formula & space group & case & functional & remark & result \\
\hline
GaFe & Pm$\bar{3}$m & - & rSCAN & - & net magnetic moment μ 1.1 Bohr magnetons per atom \\
La$_{2}$AsPO$_{8}$ & I$\bar{4}$ & -1% [100] uniaxial strain & r²SCAN & - & elastic strain energy 0.509 meV/atom; longitudinal stress in uniaxial tension (+) or compression (−) -0.959 GPa \\
CaRbSbCl$_{6}$ & P312 & - & MS2 & doubtful: it includes the strain energy of another functional's geometry & E$_{form}$ -1.8 eV/atom \\
Cr$_{2}$VMo$_{2}$N$_{5}$ & R3m & - & GGA-PBEsol & doubtful & net magnetic moment μ 0.4 Bohr magnetons per atom \\
GaB2NP2 & P3m1 & - & SevenNet-0 (machine-learned potential) & - & mean atomic volume 12 Å³ per atom \\
PbRb$_{2}$F$_{2}$I$_{4}$ & I4/mmm & - & SevenNet-l3i5 (machine-learned potential) & - & mean atomic volume 38 Å³ per atom \\
Cd$_{5}$Hg$_{3}$S$_{7}$Se & P3m1 & - & HSE & - & crystal density 5.820 g/cm^3; average distance from each atom to its closest neighbor 2.564 angstrom; unit cell dimension a 4.200 angstrom; lattice parameter c 27.41 angstrom; average Cd-site bond length (4 nearest neighbors) 2.573 angstrom \\
BiInSe3 & R3m & - & AFQMC & - & cohesive energy 3.139 eV/atom \\